Q: What does DFT (PBEsol) give for Ag2 Co8 Nb5 Ti1 (space group P2/m)?
A: The mean nearest-neighbour (NN) distance of titanium for a coordination number of 8 is 2.494 Å and the mean nearest-neighbour (NN) distance of niobium for a coordination number of 8 is 2.595 Å.

Q: What does DFT (PBEsol) give for Cs2 Hf1 Te10 Ti1 U2 (space group P2/m)?
A: The mean nearest-neighbour (NN) distance of titanium for a coordination number of 8 is 2.869 Å and the mean nearest-neighbour (NN) distance of hafnium for a coordination number of 8 is 2.905 Å.